Crystal; Space group; System; Method; Result; observed
O12 Te1 W3; Cm, monoclinic; 5 GPa; r2SCAN; "a-axis length 10.63 Å; b lattice parameter 10.63 Å; c-axis length 3.809 Å; theoretical density 6.726 g/cm³; average nearest-neighbour interatomic distance 1.824 Å; mean bond length between the Te site and its 6 nearest neighbours 1.885 Å"; -
MnFe4Pd2Ni3; P4mm; -; PBE; "a-axis length 2.647 Å; c-axis length 17.94 Å; theoretical density 8.817 g/cm³; average nearest-neighbour interatomic distance 2.559 Å"; -
Ge1 Hf1 O8 Si2; Imm2, orthorhombic; -; PBEsol; "a-axis length 6.167 Å; b lattice parameter 6.395 Å; c-axis length 5.806 Å; theoretical density 6.313 g/cm³; average nearest-neighbour interatomic distance 1.814 Å; d_min(Si–first shell) 1.752 Å"; -
ScBiFe2O6; R3; -; PBE; "a-axis length 5.416 Å; c-axis length 14.08 Å; theoretical density 6.429 g/cm³; average nearest-neighbour interatomic distance 2.016 Å"; -
Hf3 O8 Zr1; Amm2, orthorhombic; -; PBE; "a-axis length 3.608 Å; b lattice parameter 7.213 Å; c-axis length 10.50 Å; theoretical density 9.171 g/cm³; average nearest-neighbour interatomic distance 2.074 Å; d_min(O–first shell) 2.071 Å"; -
Al2 As1 Sb1; R3m, rhombohedral; +2% (112̄0) biaxial strain; PBE; "a-axis length 4.279 Å; c-axis length 21.16 Å; theoretical density 3.779 g/cm³; average nearest-neighbour interatomic distance 2.565 Å; d_min(Sb–first shell) 2.648 Å; largest Sb–ligand distance in the first coordination shell 2.725 Å"; -
Ni1 Pd2 Pt1 Si4; Pm, monoclinic; +2% (001) biaxial strain; LDA; "a-axis length 5.531 Å; b lattice parameter 3.531 Å; c-axis length 5.717 Å; theoretical density 8.608 g/cm³; average nearest-neighbour interatomic distance 2.359 Å; d_min(Pd–first shell) 2.404 Å"; -
hafnium titanate; Pc, monoclinic; +1% (001) biaxial strain; PBE; "a-axis length 5.026 Å; b lattice parameter 5.034 Å; c-axis length 5.324 Å; theoretical density 7.219 g/cm³; average nearest-neighbour interatomic distance 1.932 Å; d_min(O–first shell) 1.850 Å"; unstrained HfTiO4 (Pbcn): density = 7.21 g/cm³